Calculated properties

body-centered cubic Ni by RPBE (remark: doubtful: it includes the strain energy of another functional's geometry) -> energy relative to fcc 96.13 meV atom⁻¹
body-centered cubic Ag by PBEsol (remark: doubtful) -> energy relative to fcc 46.16 meV atom⁻¹